* Cu4Zr2Se3S3 (No. 8), -1.5% biaxial strain in the (001) plane: r²SCAN lattice constant a 18.77 Å, lattice constant b 3.754 Å, lattice constant c 6.805 Å, density 5.374 g/cm³, mean distance to the nearest neighbour 2.334 Å, shortest distance from S to its first shell of neighbours 2.248 Å
* Ca3Mg2Cu2P4 (P-3m1): MACE-MPA-0 (machine-learned potential) formation energy -0.91 eV per atom
* InGeO3 (No. 162): r2SCAN+D3(BJ)-ATM hole mass (harmonic mean over directions) 0.847 m_e
* ScZrRuAu intermetallic (No. 99): r²SCAN density of states within about 0.2 eV of the Fermi level 0.699 states/eV per atom, Drude plasma energy (mean over directions) 5.005 eV, Drude plasma energy (in the basal plane) 4.627 eV, Drude plasma energy (along c) 5.685 eV, resistivity times mean free path, ρλ (mean over directions) 10.90 10⁻¹⁶ Ω m², resistivity times mean free path, ρλ (in the basal plane) 12.68 10⁻¹⁶ Ω m²
* MgZrFe4 intermetallic (No. 216): MACE-MPA-0 (machine-learned potential) volume 14.1 Å³ per atom
* TaMnRu2 (P4/mmm): r²SCAN magnetic moment 1.00 μB per atom
* ilmenite-type zinc metatitanate (No. 148), +2.25% uniaxial strain along [0001], other dimensions held: rigid-ion Morse (force field) energy relative to the unstrained cell 4.282 meV/atom, uniaxial stress, positive in tension 5.719 GPa
* Cs2SnPbSb2 (Pm): PET-MAD-S 1.6 (machine-learned potential) volume 42.5 Å³ per atom
* Sr2N2Cl (No. 15), -2% biaxial strain in the (001) plane: r2SCAN+rVV10 density of states within about 0.2 eV of the Fermi level 0.419 states/eV per atom, energy relative to the unstrained cell 5.042 meV/atom, mean in-plane stress, positive in tension -2.189 GPa
* SrH2PbO2Cl2 (No. 8): HSE03 hole mass (harmonic mean over directions) 1.751 m_e, shear modulus (Hill average) 11.04 GPa, Young's modulus (Hill average) 29.19 GPa, highest zone-centre vibration of the computed cell 3823 cm⁻¹, Poisson's ratio (Hill average) 0.323, longitudinal speed of sound in a polycrystal 3.048 km/s
* magnesium orthogermanate (Mg2GeO4) (No. 227), +1.5% uniaxial strain along [001]: HSE lowest optical phonon at the zone centre (negative if imaginary) 204.8 cm⁻¹
* Zn3Se2Te (No. 156): HSE volume 25.1 Å³ per atom
* PtZn2Al intermetallic (No. 59): optB86b-vdW volume 14.4 Å³ per atom
* HfSnS4 (P3m1): PBEsol on HSE06 bands+SOC hole mobility at 300 K (in the basal plane) 32.99 cm²/(V s), hole mobility at 300 K (in the strained plane, on average) 32.99 cm²/(V s)
* V5Pd (P4/mmm): r²SCAN formation energy -0.10 eV per atom
* Rh6CuNiAl4 intermetallic (No. 139): rev-vdW-DF2 density of states within about 0.4 eV of the Fermi level 0.698 states/eV per atom, spin polarisation near the Fermi level -25.28 %, largest spin moment on one atom 0.875 μB